Simulation summary

Task: estimate the RPBE on r²SCAN geometries result for Sb impurity in NbN (niobium nitride) (P$\bar{6}$m2) (rich limits set by the pure elements or spontaneous vacancies, ignoring other compounds) (remark: not checked against measurements; this route is in doubt).
Answer: equilibrium activation energy of diffusion as an interstitial, from its most stable site (Nb-rich) 11.14 eV and equilibrium activation energy of diffusion as an interstitial, from its most stable site (N-rich) 13.05 eV